Simulation summary

According to PBEsol on HSE06 geometries, Y on Si's site in diamond cubic Si (Fd-3m) (charge 0, spin 1/2, about C1 symmetry, nucleus: Si with 4 Si at 2.36 to 2.37 Å, 3.07 Å from the atom with the most spin, mean of 2 alike) (remark: sensitive to the k-mesh) has a net spin on the atom (in its Voronoi cell) of 0.017 electrons.